Computed values

crystal  space group  case  lab value  theory  result
TiPN3  Amm2, no. 38  -  -  DFT (PBEsol)  volume 13 A^3/atom
WNbTe4  P-6m2, no. 187  -3% biaxial strain in the (0001) plane  -  DFT-LDA  calculated Eg 0.0 eV
Bi4Pb7Se13  C2/m, no. 12  -  band gap 0.29 eV (monoclinic)  r²SCAN+rVV10  calculated lowest direct band-gap energy E_dir 0.704 eV
ordered Hf0.25Ti0.75Si2  Imm2, no. 44  +4.5% shear strain between [001] and [010]  -  LDA (VWN)  calculated Eg 0.0 eV